## amorphous InGaZnO4, Zn atom (neighbours O at 2.02, 2.07, 2.10, 2.10, 2.22 and 2.36 Å; nearest metal Ga at 2.86 Å), defect-free, quenched sample 5
LAK ΔSCF on r2SCAN geometries results
remark: not checked against measurements; a learned potential made the glass
core-electron binding energy shift ΔCEBE of Zn 2p from the Zn mean in the defect-free film: -0.10 eV